DFT results

the dissociation of adsorbed CH₃OH into adsorbed CH₂OH and H on Mo(110) with 1.7 preadsorbed ethylbenzene molecules per nm² (1.75 nm² cell, PhEt: ethylbenzene) was studied in rev-vdW-DF2 (remark: this method missed its lab check on clean surfaces' barriers; the search may have missed a lower arrangement of the layer; any barrier to entering the layer is left out), where its transition-state level on the energy profile, with the gas-phase reactant as zero equals 0.00 eV. Within optB88-vdW//rev-vdW-DF2, the elementary step SiBrI₃* → SiBrI₂* + I* on the Si-terminated (210) surface of TiSi (cell with b < c < a) (remark: the same calculation in rev-vdW-DF2 missed its lab check; it probably has a faster way to split; further bonds break past the saddle) is found to have a transition-state level on the energy profile, with the gas-phase reactant as zero of -2.37 eV. the reaction MoH2Cp2* → MoHCp2* + H* on Si-terminated tetragonal MoSi2(112) precovered with 15.7 Si per nm² (1.65 nm² cell) was studied in r2SCAN+rVV10//rev-vdW-DF2 (remark: the same calculation in rev-vdW-DF2 missed its lab check on clean surfaces' barriers; the barrier may be far too high, as the path may not begin at the reactant's lowest pose; the search may have missed a lower arrangement of the layer; the layer is metastable), where its transition-state level on the energy profile, with the gas-phase reactant as zero equals -0.78 eV. Within RPBE//rev-vdW-DF2, the dissociation of adsorbed CH₃F into adsorbed CH₃ and F on Ir(111) (remark: only an estimate, as no saddle converged) is found to have a transition-state level on the energy profile, with the gas-phase reactant as zero of 1.46 eV. the reaction Ru(PhEt)(chd)* → Ru(PhEt)* + chd* on Ru(10-15) (PhEt: ethylbenzene, chd: 1,3-cyclohexadiene) was studied in r2SCAN+rVV10//rev-vdW-DF2 (remark: the same calculation in rev-vdW-DF2 missed its lab check), where its transition-state level on the energy profile, with the gas-phase reactant as zero equals -5.70 eV. Within r2SCAN+rVV10//rev-vdW-DF2, the reaction Al(acac)I2* → AlI2* + acac* on Al-terminated θ-CuAl2(001) (acac: acetylacetonate) (remark: the same calculation in rev-vdW-DF2 missed its lab check; DFT didn't follow the whole path) is found to have a transition-state level on the energy profile, with the gas-phase reactant as zero of -1.35 eV. Within RPBE//rev-vdW-DF2, the splitting of SiCl₃N(CH₃)₂* into N(CH₃)₂* and SiCl₃* on the CoSi₂(111) surface with silicon as the outermost layer (remark: only an estimate, as no saddle converged) is found to have a transition-state level on the energy profile, with the gas-phase reactant as zero of 2.04 eV. Within rev-vdW-DF2, the reaction Rh(cod)(Cp)* → Rh(cod)* + (Cp)* on Rh(111) precovered with 3.8 NH per nm² (1.57 nm² cell, cod: 1,5-cyclooctadiene) (remark: this method missed its lab check on clean surfaces' barriers; any barrier to entering the layer is left out; only an estimate, as no saddle converged) is found to have a transition-state level on the energy profile, with the gas-phase reactant as zero of -0.17 eV. breakdown of SiH(CH₃)₃ already adsorbed on nickel (111) into SiH(CH₃)₂* and CH₃* was studied in RPBE//rev-vdW-DF2 (remark: it probably has a faster way to split), where its transition-state level on the energy profile, with the gas-phase reactant as zero equals 2.11 eV. the reaction AlF2I* → AlF2* + I* on Al/Ni-terminated NiAl(110) was studied in rev-vdW-DF2 (remark: this method missed its lab check), where its transition-state level on the energy profile, with the gas-phase reactant as zero equals -1.93 eV. Within optB88-vdW//rev-vdW-DF2, breakdown of Co(CO)₃(NO) already adsorbed on cobalt (0001) into Co(CO)₃* and NO* (remark: the same calculation in rev-vdW-DF2 missed its lab check; it probably has a faster way to split) is found to have a transition-state level on the energy profile, with the gas-phase reactant as zero of -2.51 eV. Within r2SCAN+rVV10//rev-vdW-DF2, the reaction AlH3(N(CH3)3)* → AlH2(N(CH3)3)* + H* on Al-terminated RuAl(100) precovered with 22.3 Ru per nm² (1.07 nm² cell) (remark: the same calculation in rev-vdW-DF2 missed its lab check on clean surfaces' barriers; may include the slab's own magnetism; the layer is metastable) is found to have a transition-state level on the energy profile, with the gas-phase reactant as zero of -5.60 eV and a change in transition-state energy from the clean surface, with both energies relative to the gas of -4.28 eV. Al(CH₃CH(CH₂)CH₃)2Cl* dissociation to Al(CH₃CH(CH₂)CH₃)Cl* + CH₃CH(CH₂)CH₃* on the Al/Ir termination of IrAl(110) was studied in RPBE//rev-vdW-DF2, where its transition-state level on the energy profile, with the gas-phase reactant as zero equals 0.22 eV. Within r2SCAN+rVV10//rev-vdW-DF2, the reaction AlHI2* → AlI2* + H* on Al/Co-terminated CoAl(110) (remark: the same calculation in rev-vdW-DF2 missed its lab check; only an estimate, as no saddle converged; the slab's lower magnetic state isn't used) is found to have a transition-state level on the energy profile, with the gas-phase reactant as zero of -3.42 eV. the reaction cyclo[CH2CH2CH2CHCH]* → cyclo[CH2CH2CHCHCH]* + H* on Al-terminated Al3Ti(110) was studied in RPBE//rev-vdW-DF2, where its transition-state level on the energy profile, with the gas-phase reactant as zero equals 1.47 eV. Within optB88-vdW//rev-vdW-DF2, the reaction Si2H6* → 2 SiH3* on Si-terminated ZrSi2(021) (axes c < a < b) (remark: the same calculation in rev-vdW-DF2 missed its lab check; DFT didn't follow the whole path) is found to have a transition-state level on the energy profile, with the gas-phase reactant as zero of -0.42 eV. the reaction SiCl2F2* → SiClF2* + Cl* on Ru/Si-terminated CsCl-type RuSi(110) was studied in RPBE//rev-vdW-DF2, where its transition-state level on the energy profile, with the gas-phase reactant as zero equals 1.39 eV. the surface reaction SiCl₂(ads) → SiCl(ads) + Cl(ads) on Co/Si-terminated CoSi(100) initially covered with 10.2 O adatoms per nm² (1.17 nm² cell) was studied in optB88-vdW//rev-vdW-DF2 (remark: the same calculation in rev-vdW-DF2 missed its lab check on clean surfaces' barriers; the layer has a lower arrangement that the search missed; the saddle has no imaginary mode on a rigid slab; the surface itself rearranges; the layer rearranges into a lower form than its reference; may include a further rebuilding of the surface), where its transition-state level on the energy profile, with the gas-phase reactant as zero equals -2.29 eV and its change in transition-state energy from the clean surface, with both energies relative to the gas equals -0.21 eV. the dissociation of adsorbed (CH₃)₂NNH₂ into adsorbed CH₃N(CH₂)NH₂ and H on Cu(111) was studied in RPBE//rev-vdW-DF2, where its transition-state level on the energy profile, with the gas-phase reactant as zero equals 1.37 eV. the splitting of Si₃H₈* into SiH₃SiH₂* and SiH₃* on the Mo₅Si₃(110) surface with silicon as the outermost layer was studied in rev-vdW-DF2 (remark: this method missed its lab check; it probably has a faster way to split; only an estimate, as no saddle converged; a reactant or product has no intact minimum), where its transition-state level on the energy profile, with the gas-phase reactant as zero equals -1.01 eV. Within rev-vdW-DF2, the transfer of one hydrogen atom from SiH₃N(CH₃)₂* to the surface, leaving SiH₂N(CH₃)₂*, on NiSi(111) (Ni/Si-terminated, 1.7 preadsorbed CH₂CHCH₂/nm²) (1.16 nm² cell) (remark: this method missed its lab check on clean surfaces' barriers) is found to have a transition-state level on the energy profile, with the gas-phase reactant as zero of -0.87 eV. Within RPBE//rev-vdW-DF2, breakdown of SiBr₃CH₃ already adsorbed on tungsten (110) into SiBr₃* and CH₃* (remark: the path may rise further; only an estimate, as no saddle converged; further bonds break past the saddle; the top lies below the separated reactants or products) is found to have a transition-state level on the energy profile, with the gas-phase reactant as zero of 0.36 eV. the splitting of SiI₃N(CH₃)₂* into N(CH₃)₂* and SiI₃* on the NbSi₂(101̄2) surface with silicon as the outermost layer was studied in RPBE//rev-vdW-DF2 (remark: only an estimate, as no saddle converged; further bonds break past the saddle), where its transition-state level on the energy profile, with the gas-phase reactant as zero equals 0.75 eV. Within RPBE//rev-vdW-DF2, the reaction Pt(CH3)3(Cp)* → Pt(CH3)2(Cp)* + CH3* on Si-terminated PtSi(011) (axes b < a < c) is found to have a transition-state level on the energy profile, with the gas-phase reactant as zero of 0.64 eV. Within RPBE//rev-vdW-DF2, the reaction SiH3I* → SiH2I* + H* on Si-terminated C49-TiSi2(021) (axes a < c < b) (remark: it probably has a faster way to split; further bonds break past the saddle) is found to have a transition-state level on the energy profile, with the gas-phase reactant as zero of 0.39 eV.